Simulation summary

r2SCAN gives S_Si at the (113) twin boundary in C54 TiSi₂ (substituting for Si 2.1 Å from the boundary plane, one solute atom per 0.72 nm², with a the shortest axis and c the longest) (remark: not checked against measurements) an E_seg relative to a substitutional site in bulk TiSi₂ (negative if bound) of -0.29 eV.